First-principles data

Q: What does PET-OMat-S (machine-learned potential) give for TaZrTe3S (Pm) (remark: doubtful: it includes the strain energy of another functional's geometry)?
A: The energy of mixing from TaZrS4 and TaZrTe4 in the P2/m structure is 17.23 meV/atom.